Simulation summary

compound	system	method	remark	most stable charge state for E<sub>F</sub> at the valence band maximum of monolayer MoS<sub>2</sub> [e]	lowest-energy charge state when the Fermi level is at the conduction band edge of the MoS<sub>2</sub> monolayer [e]
an O dangling bond (backed by two Hf) near the interface of amorphous HfO2 on monolayer MoS2	1.2 Å into the amorphous HfO2 from interface 1	r²SCAN+rVV10	one site in one model; shallow levels aren't counted	0.00	-1